When the reaction Rh(MeCp)(chd)* → Rh(MeCp)* + chd* on Rh(211) precovered with 7.3 CO per nm² (1.78 nm² cell, chd: 1,3-cyclohexadiene) is calculated with rev-vdW-DF2 (remark: this method missed its lab check on clean surfaces' barriers; the saddle has no imaginary mode on a rigid slab; the layer rearranges into a higher form than its reference, and a lower one may exist; the saddle is mainly another motion than the bond's breaking; the clean surface's value is doubtful; it binds differently on the clean surface), the energy of the transition state less that on the clean surface, both relative to the gas is 2.25 eV.
When single S atom on free-standing 1L h-BN with a single B vacancy rimmed by 3 substitutional O atoms is calculated with r2SCAN+rVV10 (remark: barely checked against measurements), the binding energy (at its deepest site, against the free atom, positive if bound) is 0.79 eV and the energy relative to an adatom on the pristine sheet (at its deepest site) is -0.05 eV.
When polar orthorhombic (Pca21) Hf0.5Zr0.5O2 with Ba on 6.25% of the cation sites and compensating vacancies on 3.12% of the O sites (clamped to the polar phase's (001) plane at -2% biaxial strain, in its own lowest orientation, one quasi-random Hf15Zr15Ba2O62 cell) is calculated with DFT-LDA (remark: not checked against measurements), the shortest edge of the pseudocubic cell is 4.892 Å, the middle edge of the pseudocubic cell is 5.136 Å and the longest edge of the pseudocubic cell is 5.260 Å.
When an In atom (bonded to 5 O and 1 H; to 6 O without the defect; 1.92 Å from the defect) at interstitial H (charge -1; as H on metal; nearest metals Zn at 1.7 Å, In at 1.9 Å, In at 3.1 Å, Zn at 3.2 Å and In at 3.2 Å) in amorphous multicomponent oxide with In, Ga and Zn cations in a mole ratio of 4:1:1 is calculated with HSE06 on r2SCAN geometries (remark: such values missed their lab check, which had only other elements; a learned potential made the glass; usually not the lowest form at this charge), the quadrupole coupling C_Q of ¹¹⁵In is -200 MHz.
When the reaction O-InMe2* → O-In(CH2)* + CH4 (hydrogen transfer between ligands; following O-H* + InMe3 → O-InMe2* + CH4; the grafted In is bonded to one O and one OH of the surface) on α-cristobalite SiO2(101) with 4.9 single silanols per nm² (1.63 nm² cell) is calculated with RPBE//r2SCAN+rVV10 (remark: not checked against measurements; other bonds change too), the reaction energy (to the separated products) is -0.37 eV.
When one impact of a neutral 5 eV O atom on rearranged form of amorphous Si3N4 with F and NH (incident along the normal, on a line that passes 1.77 Å from H 0.7 Å above the top and 1.30 Å from N at the top, slab at 0 K) is calculated with r2SCAN+rVV10 on r2SCAN geometries (remark: not checked against measurements; one trajectory, not a mean; a learned potential made the glass), the lasting energy change (of the relaxed slab holding the O and whatever left it, at rest, over the untouched slab and the free projectile) is -1.13 eV.
When a Ta adatom on Ir(110) is calculated with transition-state theory on r2SCAN+rVV10 with PBEsol's prefactor (remark: this method missed its lab check on barriers; the program warned about an electronic state; the slab's magnetism may be an artefact), the rate per path of hopping in the second easiest direction (25 °C) is 8.1e-26 s⁻¹, the rate per path of hopping in the second easiest direction (100 °C) is 2.5e-18 s⁻¹, the rate per path of hopping in the second easiest direction (250 °C) is 8.6e-10 s⁻¹ and the rate per path of hopping in the second easiest direction (400 °C) is 4.7e-05 s⁻¹.
When the recoil ejection of AlF from the surface of clean Al(110) + 13.3 F/nm² (collective kick of the AlF unit (shared ligands in) along the surface normal, outward, 1 Al–Al, 5 Al–F and 1 F–Al bonds to the surface, Al at −2.37 Å relative to the highest atom, 0.90 nm² cell, 0 K, one 12.36 eV trajectory) is calculated with r2SCAN molecular dynamics, the kinetic energy of the AlF along the normal (at 103 fs) is 0.82 eV and the kinetic energy of the AlF along the normal (at 129.15 fs) is 0.75 eV.
When Sn substituting for Ti in amorphous Ti47N33O20 (mean value over the sites sampled) is calculated with PBEsol on r2SCAN geometries (remark: not checked against measurements; a learned potential made the glass; only 2 sites gave a value; sites were chosen for an easy hop of the host's atom), the binding energy to a neighbouring Ti vacancy (positive if they attract) is 0.13 eV and the activation energy of the vacancy hop relative to Ti's own (barrier difference less binding) is -0.66 eV.
We ran a collision-limit estimate on r2SCAN-D4//PBE0-D3(BJ) on the gas-phase reaction Ir(C5Me5)(chd) → Ir(chd) + C5Me5 (chd: 1,3-cyclohexadiene) (remark: not checked against measurements) and found that its log10 of an upper bound on the high-pressure rate constant in s⁻¹ (200 °C) is -32.5, its log10 of an upper bound on the high-pressure rate constant in s⁻¹ (300 °C) is -23.2 and its log10 of an upper bound on the high-pressure rate constant in s⁻¹ (400 °C) is -16.7.
We ran r2SCAN+rVV10 on Mo(CO)6 on a Ge(100)-(2×1) slab whose dimers each hold one OH and one H, with all OH on the same side of the row (not dissociated, surface concentration 0.78E14 cm-2) and found that its shortest nonbonded distance from adsorbate O to surface Ge is 2.98 Å and its largest change in Mo-C bond length on adsorption is -0.025 Å.
When interstitially incorporated O close to where the SiO2 film meets the 4H-SiC(1-100) substrate (0.1 Å inward from interface 2 in amorphous SiO2, bonded to 3 Si at q = +2 and to 2 Si at q = -2, Fermi level at 4H-SiC VBM, chemical potentials from O2 molecules) is calculated with HSE06 hybrid DFT (remark: one site in one model; not checked against measurements), the formation energy (charge 0) is -1.30 eV.
When an O atom (bonded to 3 Ga; 3.05 Å from the defect) at interstitial H (charge -1; as H on metal; nearest metals Ga at 1.5 Å, Ga at 2.6 Å, Ga at 3.4 Å, Ga at 3.4 Å and Ga at 3.5 Å) in amorphous Ga2O3 is calculated with r2SCAN meta-GGA (remark: such values missed their lab check; a learned potential made the glass; usually not the lowest form at this charge), the quadrupole coupling C_Q of ¹⁷O is -5.07 MHz and the field-gradient asymmetry η is 0.85.
When GeTe (germanium monotelluride) (space group R3m, rhombohedral) (polar rhombohedral structure, in uniaxial strain normal to (11-20), lateral lattice held) is calculated with r2SCAN meta-GGA (remark: past the first instability in r2SCAN), the lowest phonon frequency (over a small supercell's wavevectors without the translations, negative if imaginary, at 6% tensile strain) is 1.29 THz, the lowest phonon frequency (over a small supercell's wavevectors without the translations, negative if imaginary, at 12% tensile strain) is -0.95 THz and the lowest phonon frequency (over a small supercell's wavevectors without the translations, negative if imaginary, at 21% tensile strain) is -2.27 THz.
We ran DD-PBE0 on HSE06 geometries on the Sn_Ga–Fe_Ga complex in alpha-gallium(III) nitride (charge 0, spin 2, about Cs symmetry, nucleus: N with 2 Ga at 1.92 Å, 1 Sn at 2.00 Å and 1 Fe at 2.10 Å, 2.1 Å from the atom with the most spin) and found that its isotropic ¹⁴N hyperfine coupling a is 4.41 MHz, its axial ¹⁴N hyperfine coupling b (A∥ = a + 2b) is 0.62 MHz, its quadrupole coupling eQVzz/h of ¹⁴N is -1.63 MHz and its net spin on the atom (in its Voronoi cell) is 0.053 electrons.
We ran r2SCAN meta-GGA on the O_As–O_As complex in ZB gallium(III) arsenide (charge +2, C2v symmetry, local vibrational mode: the highest of 6, shared by the defect's O and O) and found that its isotope shift of the harmonic wavenumber (¹⁸O in place of ¹⁶O at both of the defect's O) is -23.6 cm-1.
When vacancy-mediated migration of chromium in RuAl (ruthenium monoaluminide) (space group Pm-3m, cubic) (substitutional on the Al site, paired with V_Al) is calculated with optB86b-vdW on r2SCAN geometries (remark: not checked against measurements; the vacancy wasn't relaxed in its final electronic state; in the lowest pair an atom of Ru has filled the Al vacancy and left its own site empty), the solute-vacancy binding energy (positive if they attract) is 0.00 eV.
We ran HSE06-D3(BJ)//r2SCAN+rVV10 on the ligand transfer F* + SiCl3(CH3) → Cl* + SiFCl2(CH3), which hands Cl to a top Hf atom (originally bonded to 5 F and 1 O) on a-HfO2 surface, F surface density 6.7 nm⁻² (1.19 nm^2 surface supercell) (remark: not checked against measurements; one patch of a glass that a learned potential made; the surface is metastable, as it has a lower form) and found that its adsorption energy before reaction (negative if bound) is -0.84 eV, its reaction energy (from the separated reactants to the separated products) is -0.28 eV, its reaction energy (from the separated reactants to the adsorbed products, before desorption) is -0.81 eV and its desorption energy of the gaseous product is 0.53 eV.
We ran rev-vdW-DF2 on AlH3(N(CH3)3) adsorbed on Al-terminated Al3Ti(110) precovered with 17.1 Al per nm² (1.4 nm² cell) and found that its net Bader charge on the adsorbate is -0.90 e, its work function change on adsorption is -1.24 eV and its highest harmonic wavenumber of the adsorbate is 3048 cm-1.
We ran r2SCAN meta-GGA on Ga diffusion along the (10-11)[1-210] symmetric tilt grain boundary in hcp Ru (remark: this method missed its lab check) and found that its segregation energy from its most stable site in bulk Ru (negative if bound) is -0.59 eV.
When the aqueous cleavage of the Nb-O bond of NbO(OH)2-ONbO(OH)2 (a cluster model of Nb2O5) by H3PO4 (3 further explicit waters, etchant at 1 mol/L, a path on which the metal first binds the new group) is calculated with r2SCAN-D4/SMD//B3LYP-D4 (remark: this method missed its lab check; the change with temperature is unreliable; the metal has fewer neighbors than in many solids, so may react far more easily than its film; the metal may hold too few waters; ωB97M-V's barriers on metals are below measured ones; forms with a further bridge, which can be much lower, were left out), the log10 of the Eyring rate per bond in s⁻¹ (80 °C, 1 mol/L of etchant) is 7.8 and the log10 of the Eyring rate per bond in s⁻¹ (160 °C, 1 mol/L of etchant) is 8.6.
We ran optB88-vdW//rev-vdW-DF2 on the elementary step SiF2* → SiF* + F* on the Si-terminated ZrSi2(021) surface, axes c < a < b (remark: not checked against measurements) and found that its reaction energy (each species adsorbed separately) is -0.18 eV.
When the ligand transfer F* + Hacac → acac* + HF, which hands acac to a top Ca atom (originally bonded to 7 F) on CaF2 (111) (1.52 nm^2 surface supercell) is calculated with transition-state theory on HSE06-D3(BJ)//r2SCAN+rVV10 (remark: r2SCAN+rVV10 missed its lab check on barriers; a lower path may exist; the products lie above the transition state), the log10 of the rate of crossing the barrier in s⁻¹ (from the gas at 1 Torr, per free site, 150 °C) is 1.1, the log10 of the rate of crossing the barrier in s⁻¹ (from the gas at 1 Torr, per free site, 250 °C) is 0.8, the log10 of the rate of crossing the barrier in s⁻¹ (from the gas at 1 Torr, per free site, 350 °C) is 0.7, the log10 of the rate constant of crossing the barrier in s⁻¹ (from the adsorbed state, 150 °C) is 4.4, the log10 of the rate constant of crossing the barrier in s⁻¹ (from the adsorbed state, 250 °C) is 5.9 and the log10 of the rate constant of crossing the barrier in s⁻¹ (from the adsorbed state, 350 °C) is 7.0.
When the bimolecular gas-phase exchange Ga(C2H5)2(CH3) + Al(CH3)3 → Ga(C2H5)(CH3)2 + Al(C2H5)(CH3)2 is calculated with collision-limit rate theory on PBE0-D3(BJ)//ωB97X-D3(BJ) (remark: not checked against measurements; no saddle was found, and the real rate may be far lower), the log10 of an upper bound on the rate constant in cm³ molecule⁻¹ s⁻¹ (100 °C, high-pressure limit) is -9.6, the log10 of an upper bound on the rate constant in cm³ molecule⁻¹ s⁻¹ (200 °C, high-pressure limit) is -9.5, the log10 of an upper bound on the rate constant in cm³ molecule⁻¹ s⁻¹ (300 °C, high-pressure limit) is -9.5 and the log10 of an upper bound on the rate constant in cm³ molecule⁻¹ s⁻¹ (400 °C, high-pressure limit) is -9.4.
When the band of the antisymmetric deformation of CH3 bonded to N (mixed with the antisymmetric deformation of CH3 bonded to Si; 4 modes per cell) at the reacting site before the step O-H* + O-SiMe2(NMe2)* → (O)2SiMe2* + HNMe2 (earlier: SiMe2(NMe2)2 binds at O-H and loses NMe2 as HNMe2) on hydroxylated alpha-Al2O3 (0001) carrying 15.3 × 10¹⁴ bridging OH/cm² (supercell cross-section 1.4 nm²) is calculated with r2SCAN+rVV10, the share of the named motion in the band is 70 %.
We ran r2SCAN+rVV10 on a surface Co atom (bonded to 9 Co, and to Zn of the adsorbate; level with the adsorbate-free surface's top heavy atom; one of 3 alike) beside reacted ZnMe2 (split into CH3Zn (on Co) and CH3 (on Co)) on adsorbate-free Co(0001) (surface coverage 1.19 nm⁻²) (remark: other products may be lower) and found that its shortest bond length Co-Co is 2.39 Å, its longest bond length Co-Co is 2.46 Å and its bond length Co-Zn (to the adsorbate) is 2.53 Å.
We ran r2SCAN ΔSCF on the S_C–S_C complex in 4H-carborundum (4H polytype, charge 0, on the C site with 4 Si at 1.89 Å and the C site with 4 Si at 1.88 to 1.90 Å, atom: S with 4 Si at 2.12 to 2.43 Å, part of the defect) (remark: such values missed their lab check, which had only other elements) and found that its core-level S 2p binding-energy shift (relative to S on C's site at charge +2) is -1.52 eV, its initial-state part of the S 2p shift (relative to S on C's site at charge +2) is -1.37 eV and its final-state (screening) part of the S 2p shift (relative to S on C's site at charge +2) is -0.15 eV.
We ran ωB97M-V/SMD//B3LYP-D4 with no outer waters on [Mn(C3H2O4)(H2O)4]+ (solvent: water) (octahedral, quintet, ligand bound by 2 carboxyl O; ligand, in any protonation state: malonate) and found that its intrinsic atomic orbital charge on Mn is 1.71 e, its intrinsic atomic orbital charge on the malonate ligand is -1.24 e, its mean intrinsic atomic orbital charge per water ligand is 0.13 e, its intrinsic atomic orbital charge on the most positive H is 0.454 e and its spin population on Mn is 3.88.
When the Pt_Al defect in wurtzite aluminium nitride (+1 charge state with 2 unpaired e⁻) is calculated with HSE06 hybrid DFT (remark: its small supercell probably lowers the symmetry), the on-site force constant of Pt (softest direction) is 14.2 eV/Å², the on-site force constant of Pt (intermediate direction) is 14.3 eV/Å² and the on-site force constant of Pt (stiffest direction) is 17.3 eV/Å².
We ran r2SCAN+rVV10 on the etch step *NH + HBr(g) → Br (on 3 Mo) + *NH-H (HBr splitting its H-Br bond; once the site has reacted with 1 HBr) on bare β-Mo2N(001) (1.44 nm² cell) (remark: not checked against measurements; a barrierless path may exist; a higher saddle may lie on the way; a lower path may exist; r2SCAN+rVV10's magnetism here may be an artefact; the saddle covers only a later part of the step; the surface is metastable, as it has a lower form) and found that its activation barrier (from the start of the path) is 1.45 eV and its transition-state energy (relative to the separated reactants) is -1.53 eV.
We ran r2SCAN meta-GGA on vacancy-mediated migration of scandium in Ni3Si (trinickel silicide) (space group Pm-3m, cubic) (begun from Sc on an Ni site and an Ni vacancy, lowest pair configuration with Sc relocated to an Si site) and found that its Bader charge of Sc (in the lowest state) is 1.50 e, its magnetic moment of Sc (in the lowest state) is 0 μB, its relaxation volume (in the lowest state) is 5.0 Å³, its shortest Sc-Ni distance (in the lowest state) is 2.36 Å and its shortest Sc-Si distance (in the lowest state) is 2.77 Å.
We ran r2SCAN-D4//ωB97X-D3(BJ) on an intermediate complex in the gas-phase insertion reaction of AlF3 with SiHCl forming Al(SiHClF)F2 (singlet spin state, has both the bonds the reaction breaks and those it forms, lies off the path) (remark: not checked against measurements) and found that its enthalpy at 298 K relative to the separated reactants is -116.1 kJ/mol.